{"formula": "low-density non-crystalline InGaZnO₄ (mass density 5.24 g/cm³)", "case": "O atom (neighbours Ga at 1.87 Å (which has 3 O), In at 2.11 Å (4 O), In at 2.22 Å (4 O); 2.26 Å from the defect) at an O vacancy holding one H (charge +1; as H on metal; the missing O was bonded to 1 In, 1 Ga and 1 Zn; nearest metals Ga at 1.6 Å, Zn at 2.1 Å, In at 2.5 Å, Zn at 3.0 Å and In at 3.6 Å)", "xc": "LAK on r2SCAN geometries", "remark": "such values missed their lab check; a learned potential made the glass; the sign means little, as η is near 1", "¹⁷O quadrupole coupling constant (C_Q) [MHz]": -3.49, "electric-field-gradient (EFG) asymmetry η": 0.85}